Computed values

crystal & symmetry & theory & volume [Å³ per atom] \\
\hline
NaLiSc$_2$Te$_4$ & P4/mmm, #123 & PET-OMAD-S (machine-learned potential) & 25 \\